DFT results

[r2SCAN meta-GGA] a-InGaZnO (In:Ga:Zn = 2:1:2), O atom (bonded to 2 In and 1 Zn; 3.44 Å from the defect) at an O vacancy (charge +2; the missing O was bonded to 1 In and 3 Zn; nearest metals Zn at 1.8 Å, Zn at 2.7 Å, In at 3.1 Å, Zn at 3.5 Å and Ga at 3.6 Å) (remark: such values missed their lab check; a learned potential made the glass; includes a lasting rearrangement of the glass; the sign means little, as η is near 1): ¹⁷O quadrupolar coupling constant C_Q = -2.50 MHz, EFG asymmetry parameter η = 0.90
[r2SCAN meta-GGA] a-InGaZnO (In:Ga:Zn = 1:3:2), O atom (bonded to 2 Ga and 2 Zn; 2.99 Å from the defect) at an O vacancy holding one H (charge -1; as H on metal; the missing O was bonded to 1 In, 1 Ga and 1 Zn; nearest metals Zn at 1.5 Å, Ga at 1.6 Å, In at 2.4 Å, Ga at 3.1 Å and Zn at 3.3 Å) (remark: such values missed their lab check; a learned potential made the glass; the structure isn't a minimum in HSE06; metals trap two of the electrons, and in HSE06 such forms are almost never as stable as charge +1): ¹⁷O quadrupolar coupling constant C_Q = -1.82 MHz, EFG asymmetry parameter η = 0.64
[CCSD(T)//ωB97X-D3(BJ)] the gas-phase dissociative electron attachment e⁻ + AlBr3(NCMe) → AlBr2(NCMe)⁻ (as loosely held pieces) + Br, NCMe: acetonitrile (remark: not checked against measurements): 0 K thermochemical limit for the reaction = 2.40 eV
[LAK on r2SCAN geometries] InGaZnO4 in the amorphous state, O atom (bonded to 2 In and 1 Ga at 1.85 to 2.14 Å) (the higher in coupling of 2 such), defect-free quenched configuration #4 (remark: such values missed their lab check; a learned potential made the glass): ¹⁷O quadrupolar coupling constant C_Q = 5.03 MHz
[PBE0-D3(BJ)] the gas-phase reaction AuMe(PH3) → AuMe + PH3 (remark: this method missed its lab check): bond dissociation enthalpy (BDE) at 298 K = 148.2 kJ mol⁻¹, reaction entropy at a temperature of 298 K and a pressure of 1 bar = 135 J/(mol K)
[HSE06-D3(BJ)//r2SCAN+rVV10] a-HfO2 slab with 6.7 surface OH per nm², reaction O-H* + Ru(tmm)(CO)3 → O-Ru(CO)3(tmm·H)* (Ru(tmm)(CO)3 = tricarbonyl(trimethylenemethane)ruthenium) at a full inhibitor layer of 3-hexyne (bound by hexyne + H* → C6H11*; 2.5 per nm²), less one molecule per cell,, 1.19 nm² surface unit cell (remark: not checked against measurements; from a constrained structure, not a true saddle; one patch of a glass that a learned potential made; the true top may be higher): transition-state energy relative to the separated reactants = 0.59 eV, E_a from the adsorbed state = 1.49 eV, TS energy on the inhibited surface relative to that on the uninhibited surface, each at its best site = 0.19 eV
[DFT (PBEsol)] β-Si3N4(0001) with 6.0 NH2/nm² and 6.0 NH/nm², band of the rock of CH3 bonded to N (the 3rd highest in wavenumber of 4 such; one mode per cell) at the reacting site after the step N-H* + SiMe3(NMe2) → N-SiMe2(NMe2)* + CH4, 1.5 nm² supercell (remark: not checked against measurements; the product may have lower forms; rough, from few k-points): integrated IR absorption intensity per cell, summed over both in-plane polarisations = 0.2 km/mol
[optB88-vdW//rev-vdW-DF2] splitting of chemisorbed SiH3Cl into adsorbed SiH3 and a chlorine adatom on Si-terminated WSi2(112) with the tetragonal structure (remark: not checked against measurements): ΔE_r (each adsorbed species calculated separately) = -1.26 eV
[HSE06-D3(BJ) on r2SCAN+rVV10 geometries] one He atom on free-standing monolayer 1H-WSe2 with two Se vacancies, one in each face and as close as they can be, at the bottom of the physisorption potential well: calculated electronic bandgap at the Gamma point (periodic sheet, 79 atoms) = 1.68 eV
[r2SCAN+rVV10] Cu adatom on free-standing DV-graphene with 4 rim C atoms exchanged for O, transition state for permeation through the layer: sheet distortion energy (E_dist) = 0.02 eV
[r2SCAN+rVV10] hydroxylated α-Al2O3(0001) (15.3 bridging OH/nm²), band of the O-H stretch of hydrogen-bonded OH bonded to two Al (one mode per cell) at the reacting site before the step O-H* + SiMe3Cl → O-SiMe3* + HCl, 1.4 nm² supercell (remark: such values missed their lab check in r2SCAN+rVV10; rough for a hydrogen-bonded group): anharmonic vibrational frequency in the Morse approximation = 3375 1/cm
[r2SCAN+rVV10] SiO2 in the amorphous state, one Cl2 molecule, static structure, most stable location in one simulation box, center-to-nearest-atom distance in undisturbed glass: 3.09 Å, shortest contact: Cl···O 3.11 Å (remark: a learned potential made the glass): net Bader charge on the molecule = 0.01 e, molecular bond distance d_mol = 1.980 Å, maximum atomic displacement of the glass = 0.04 Å, glass strain energy = 0.01 eV
[PBEsol on rescaled r2SCAN geometries] titanium monosilicide (Pnma), freestanding (010) thin film (t = 0.18 nm), 1 ML thick (remark: partly reconstructed from the ideal cut; functionals differ widely on its moments): maximum magnetic moment per atomic site = 0.00 Bohr magnetons
[DD-RSH-CAM] ferroelectric LN, Ta on the Li site (Ta(Li)): luminescence band width at 300 K for capture of a hole by the defect with charge +3 = 0.67 eV
[HSE06 hybrid DFT] bixbyite In2O3 (Ia-3), S on O's site, charge +1, spin 1/2, about C1 symmetry, nucleus: In with 5 O at 2.08 to 2.34 Å and 1 S at 2.36 Å, 2.36 Å from the atom with the most spin (remark: this charge is never the stable one): NQCC of ¹¹⁵In = -208 MHz, EFG asymmetry parameter η = 0.80, local spin population from Voronoi analysis = -0.002 electrons, spin-up minus spin-down s occupation in the atom's PAW sphere = -0.002 electrons, integrated p spin density inside the atomic PAW sphere = -0.002 electrons, d-projected spin magnetization within the atom's PAW sphere = 0.002 electrons
[optB86b-vdW] monolayer H-WTe2 on a polar monolayer of α-In2Se3, 2×2 on √3×√3 cells, rotated by 30°, the polar layer strained to fit, the polar layer's dipole away from H-WTe2, which lies on its sixfold side (remark: not checked against measurements; rough, as the gap is nearly or fully closed): interlayer E_bind = 19.73 meV/Å^2, van der Waals gap (distance between facing atomic planes) = 3.490 Å, step in the planar-averaged electrostatic potential, upper vacuum minus lower = -0.591 V
[scalar-relativistic r2SCAN] an isolated pair of neutral C and Rh atoms, lowest electronic state found, relative to the separate atoms (remark: not checked against measurements): energy relative to the separated atoms at R = 1 Å = 24.65 eV, energy relative to the separated atoms at R = 1.1 Å = 10.45 eV, energy relative to the separated atoms at R = 1.2 Å = 2.334 eV, energy relative to the separated atoms at R = 1.3 Å = -2.248 eV, energy relative to the separated atoms at R = 1.4 Å = -4.690 eV
[r2SCAN ΔSCF] a-InZnO (In:Zn = 1:1), hydroxyl's O at an O vacancy holding two H (charge +2) (remark: a learned potential made the glass; without the cell's charged background, about 0.2 eV higher per unit of positive charge; some sites aren't minima in HSE06): mean O 1s core-level binding-energy shift over 4 sites (relative to the O mean in the defect-free film) = 1.48 eV, ΔBE(O 1s) relative to the O mean in the defect-free film (min of 4 sites) = 1.31 eV, O 1s core-level binding energy shift relative to the O average in the defect-free film (maximum over 4 sites) = 1.88 eV
[PBE0-D3(BJ)] gas-phase reaction CoCl2(CO) → CoCl2 + CO (remark: this method missed its lab check; a ground state's spin is unsure): bond dissociation enthalpy (BDE) at 298 K = 45.2 kJ mol⁻¹, reaction entropy at a temperature of 298 K and a pressure of 1 bar = 113 J/(mol K)
[HSE06 on r2SCAN geometries] amorphous In-Ga-Zn oxide (In:Ga:Zn = 2:1:1), O atom (bonded to 2 In and 1 Ga; to 3 In and 1 Ga without the defect; 3.90 Å from the defect) at interstitial H (charge -1; as H on metal; nearest metals In at 1.7 Å, Zn at 2.3 Å, Ga at 3.0 Å, In at 3.4 Å and In at 3.4 Å) (remark: such values missed their lab check; a learned potential made the glass; usually not the lowest form at this charge): ¹⁷O quadrupolar coupling constant C_Q = -2.70 MHz
[LAK on r2SCAN geometries] a-GaZnO (Ga:Zn = 1:2), O atom (bonded to 4 Zn; 3.19 Å from the defect) at an O vacancy holding two H (charge +2; as one H on metal and a hydroxyl; the missing O was bonded to 1 Ga and 3 Zn; nearest metals Ga at 1.9 Å, Zn at 1.9 Å, Zn at 2.1 Å, Zn at 2.8 Å and Zn at 3.3 Å) (remark: such values missed their lab check; a learned potential made the glass): ¹⁷O quadrupolar coupling constant C_Q = 2.00 MHz
[r2SCAN+rVV10] (2×1)-reconstructed Si(100) surface with each dimer atom capped by one H, surface Si atom (bonded to H and 2 Si, and to C of the adsorbate; 0.1 Å above the adsorbate-free surface's top heavy atom) beside reacted CF3COOH (inserted into a surface Si-Si bond), 0.85 nm⁻² coverage (remark: other products may be lower): d(Si–H) = 1.49 Å, smallest bond length d(Si–Si) = 2.34 Å, maximum Si–Si bond length = 2.36 Å, Si–C bond length to the adsorbate = 1.97 Å
[PBEsol on rescaled r2SCAN geometries] Rh (Fm-3m), free-standing 0.66 nm thick (111) film, 3 atomic layers, with 8 H atoms/nm² adsorbed in an ordered layer on the top face, 300 K, current along [10-1] (remark: not checked against measurements; functionals differ widely on its moments): width-normalized ballistic conductance at ΔE_F = -0.2 eV = 17.0 G₀/nm, width-normalized ballistic conductance at ΔE_F = -0.1 eV = 16.4 G₀/nm, width-normalized ballistic conductance at ΔE_F = +0.1 eV = 15.8 G₀/nm, width-normalized ballistic conductance at ΔE_F = +0.2 eV = 16.0 G₀/nm
[LAK on r2SCAN geometries] a-InGaZnO (In:Ga:Zn = 3:1:1), Zn atom (bonded to 4 O; to 5 O without the defect; 2.27 Å from the defect) at an O vacancy holding two H (charge +2; as one H on metal and a hydroxyl; the missing O was bonded to 1 In and 3 Zn; nearest metals In at 2.0 Å, Zn at 2.1 Å, Zn at 2.3 Å, Zn at 2.8 Å and Zn at 3.1 Å) (remark: such values missed their lab check; a learned potential made the glass): electric quadrupole interaction constant C_Q(⁶⁷Zn) = 28.4 MHz
[PBE0-D3(BJ)//ωB97X-D3(BJ)] gaseous PbOCl2, name: dichlorooxolead (remark: not checked against measurements; not a one-electron transition, so may not be a spectrum's first strong band): vertical electron detachment energy of the anion = 4.53 eV
[r2SCAN+rVV10] orthorhombic (Pca2_1) Hf0.5Zr0.5O2(001) ferroelectric capacitor with Mo(110) electrodes at zero bias, 8 cation planes thick, ordered alloy, bcc Mo strained to fit the film, abrupt single-domain model, polarization counted from cubic fluorite, with 1 O removed for each outermost cation at its top interface, polarized away from the top interface, planes counted from the interface that the polarization points away from (remark: not checked against measurements): out-of-plane polar cation–anion displacement in cation layer 2 = 0.29 Å, out-of-plane polar cation–anion displacement in cation layer 3 = 0.30 Å, out-of-plane polar cation–anion displacement in cation layer 4 = 0.30 Å, out-of-plane polar cation–anion displacement in cation layer 5 = 0.30 Å, out-of-plane polar cation–anion displacement in cation layer 6 = 0.30 Å, out-of-plane polar cation–anion displacement in cation layer 7 = 0.30 Å
[r2SCAN+rVV10] Ga DB backed by three N atoms near the interface of SiO2 with the polar faces of GaN, 0.7 Å into the GaN from interface 1, the Ga face, (0001), of GaN against SiO2, total charge 0, reaction: Ga• + H2 → Ga-H + H (remark: one path at one site in one model; the released atom ends up bonded, not free; not checked against measurements): E_IS − E(DB⁰) − E(H2, gas) = -0.12 eV, ΔE_TS vs. DB⁰ + H2(g) = 0.70 eV, final-state energy on the reaction path, measured from the unreacted neutral dangling bond and isolated H2 = 0.49 eV, total-energy change from separated reactants to separated products = 1.30 eV
[rev-vdW-DF2] In in place of one Si atom 2.7 Å below the Si-terminated IrSi(011) surface, axes b < a < c (remark: this method missed its lab check on pure metals; reference state: a whole plane shifted sideways, so it may depend on the slab's size): E_segr from a like site at 4.5 Å depth to this site (negative if exothermic) = -0.14 eV
[ωB97M-V//ωB97X-D3(BJ)] gas-phase dissociative electron attachment e⁻ + WOCl4(OMe2) → WOCl4⁻ + Me2O (remark: not checked against measurements): 0 K thermochemical limit for the reaction = -3.10 eV
[r2SCAN+rVV10//rev-vdW-DF2] the reaction BH2F* → BHF* + H* on Mo(110) (remark: not checked against measurements): ΔE_r (each adsorbed species calculated separately) = -0.35 eV
[TASK] substitutional tin (Sn_Ga) with additional hydrogen near the a-Al2O3/a-InGa3Zn2O8 heterointerface, a-InGa3Zn2O8 side of interface 1, d = 6.3 Å (remark: one site in one model; shallow levels aren't counted; includes a wider rearrangement of the stack; its depth differs with its charge): charge state stable throughout the band gap of amorphous InGa3Zn2O8 = 2 e
[ωB97M-V//ωB97X-D3(BJ)] electron-attachment-induced CO loss from gas-phase W(CO)3(PH3) giving W(CO)2(PH3)⁻ (remark: not checked against measurements): 0 K thermochemical limit for the reaction = 0.91 eV